crystal & case & theory & remark & result \\
\hline
antiparallel bilayer of CdI$_2$-structured ZnI$_2$ translating from AbC AcB to AbC BaC stacking & site order: bottom to top, uppercase = anion & rev-vdW-DF2 & not checked against measurements & lattice constant (fixed at the lone layer's) 4.040 Å; change in the electrostatic potential step (vacuum above minus below) -17.5 mV; switchable 2D polarization (half the magnitude of the change in the vertical dipole per area) 0.078 pC/m; 2D elastic constant C11 of one layer 34.8 N/m; 2D elastic constant C12 of one layer 14.6 N/m \\
WSSe homobilayer with atomic sequence S-W-Se-Se-W-S from the bottom, on the sliding pathway from AbA BcB to AbA CaC & at 8 GPa vertical pressure, sites listed from the bottom up, capitals for anions & r2SCAN+rVV10 & not checked against measurements & lattice constant (fixed at the lone layer's) 3.237 Å; magnitude of the electrostatic potential step across a lone WSSe layer on this lattice 0.716 V; change in the electrostatic potential step (vacuum above minus below) 215.2 mV; switchable 2D polarization (half the magnitude of the change in the vertical dipole per area) 0.953 pC/m; sliding barrier 54.79 meV per unit cell; sliding barrier per area 6.039 meV/Å² \\
bilayer of GaSe-type GaInSe2 (Se-Ga-In-Se from the bottom) sliding from AbbA BccB to AbbA CaaC stacking & site order: bottom to top, uppercase = anion & rev-vdW-DF2 & not checked against measurements & lattice constant (fixed at the lone layer's) 3.904 Å; change in the electrostatic potential step (vacuum above minus below) 35.3 mV; switchable 2D polarization (half the magnitude of the change in the vertical dipole per area) 0.156 pC/m \\
bilayer of BiTeI (I-Bi-Te from the bottom) on BiTeI (Te-Bi-I from the bottom) sliding from AbC AbC to AbC BcA stacking & site order: bottom to top, uppercase = anion & DFT (LDA) & not checked against measurements & lattice constant (fixed at the lone layer's) 4.281 Å; sliding barrier (out of AbC AbC stacking) 22.10 meV per unit cell; sliding barrier per area (out of AbC AbC stacking) 1.392 meV/Å²; sliding barrier (out of AbC BcA stacking) 15.38 meV per unit cell; peak interlayer shear stress (out of AbC AbC stacking) 277 MPa \\